| Crystal | Space group | Functional | Lowest optical phonon frequency at Γ (imaginary shown as negative) [cm⁻¹] |
|---|---|---|---|
| hexagonal ZnLaGe | P6_3/mmc, hexagonal | WC | 62.63 |